[DFT (r2SCAN)] alpha-NbPd3, Pb replacing Nb, 1 of 9 replaced: substitutional energy = 0.8 eV
[PET-OMat-S (machine-learned potential)] tetragonal TaFePt2 (space group P4/mmm, tetragonal), Ni replacing Fe, 1 of 8 replaced: substitutional energy = -0.1 eV
[DFT (PBEsol)] ZrRhCuIn (space group F-43m), (110) surface, 6.8 Å film: surface formation energy = 1.6 J m-2
[DFT (PBEsol)] TaGe2 (space group P6222), (0001) surface, 9.0 Å film: surface formation energy = 2.1 J m-2
[DFT (r2SCAN)] rhombohedral Ga3AlP2Sb2 (11-20) surface (space group R3m, rhombohedral), 4.1 Å slab: average nearest-neighbor distance ⟨dNN⟩ = 2.374 Å, z_max − z_min of the slab's atomic positions = 2.970 Å, minimum distance between any two atoms = 2.285 Å
[r²SCAN+rVV10] ε-InSe (space group P-6m2, hexagonal), Au replacing Se (site 1 of 2), 1 of 16 replaced (remark: doubtful: it includes the strain energy of another functional's geometry): substitutional energy = 2.4 eV
[r²SCAN+rVV10] rhombohedral SrNiGe2 (11-20) surface (space group R-3m, rhombohedral), 4.0 Å slab: workfunction = 3.4 eV
[hybrid DFT (HSE06)] orthorhombic Ru3CoRh2Al6 (space group Cmmm, orthorhombic), neutral Al vacancy defect (14-fold site), relative to the pure elements, supercell of 36 atoms (remark: doubtful: it includes the strain energy of another functional's geometry): ΔEf = 5.3 eV